Pd2Co9Fe (P3m1, #156) by EAM (force field) => elastic constant C44 52.02 GPa, Poisson's ratio (Hill average) 0.356, longitudinal speed of sound in a polycrystal 5.156 km/s, transverse speed of sound in a polycrystal 2.440 km/s, elastic Debye temperature 358.0 K
Sn2In3Ni4Sb (P3m1, #156), biaxial ε∥ = -1.2%, (0001) plane by r2SCAN => strain normal to the (0001) plane 1.231 %
NbCs3O4 (Imm2, #44) by HSE06 => density 4.281 g/cm³, mean distance to the nearest neighbour 2.212 Å, lattice constant a 6.656 Å, lattice constant b 9.162 Å, lattice constant c 7.068 Å, mean distance from the Nb site to its 4 nearest neighbours 1.844 Å
Cd2Sr3O5 (Immm, #71) by PBEsol => density of states within about 0.2 eV of the Fermi level 0.097 states/eV per atom
carbon dioxide (CO2) (P42/mnm, #136) by LC-ωPBE => calculated smallest direct gap 14.60 eV
Ga3In3NP4As (P1, #1), biaxial ε∥ = -1.5%, (010) plane by PET-OMAD-S+D3(BJ) (machine-learned potential) => volume 20.3 Å³/atom
In2AgAu2Pd3 (R3m, #160) by optPBE-vdW (remark: doubtful: it includes the strain energy of another functional's geometry) => formation energy -0.28 eV/atom
Zn6NiMn (I4/mmm, #139) by PET-OMat-S (machine-learned potential) (remark: doubtful) => formation energy -0.09 eV/atom
Sn4Si9C (Cm, #8) by AM05 => formation energy 0.23 eV/atom
RhThAs (F-43m, #216) by r2SCAN => hole mass (harmonic mean over directions) 0.220 m_e, shear modulus (Hill average) 33.32 GPa, Young's modulus (Hill average) 92.04 GPa, elastic constant C11 194.2 GPa, elastic constant C12 96.46 GPa
SnGe3Si10 (R3m, #160), biaxial ε∥ = +2%, (0001) plane by PET-OMat-S (machine-learned potential) => volume 22.7 Å³/atom
NiRh4Si2 (R-3m, #166) by HSE06 => elastic constant C33 362.7 GPa, elastic constant C44 109.7 GPa, Poisson's ratio (Hill average) 0.323, longitudinal speed of sound in a polycrystal 6.277 km/s, transverse speed of sound in a polycrystal 3.211 km/s, elastic Debye temperature 454.5 K